Simulation summary

Q: What does MGGAC give for SnSc7O12 [P1, #1] (middle pair)?
A: The theoretical largest gap near EF is 2.844 eV and the theoretical E_LUMO − E_HOMO is 1.741 eV.

Q: What does r2SCAN give for Al_Ga^0 (site 1 of 3) in Al3Ga4ZnSr2 [P-4m2, #115] (30-atom cell)?
A: The mean radial displacement of the defect's first coordination shell (positive outward) is 0.026 Å and the largest host-atom relaxation distance is 0.062 Å.